Calculated properties

With HSE06, we obtain for an O vacancy with added N near the interface of amorphous La2O3 on amorphous HfO2 (0.5 Å into the amorphous HfO2 from interface 1) (remark: one site in one model; a lower structure may be missing; not checked against measurements) a binding energy Eb referenced to an isolated N atom, positive for a bound state, for the Fermi level at the middle of the amorphous La2O3 band gap of 4.36 eV.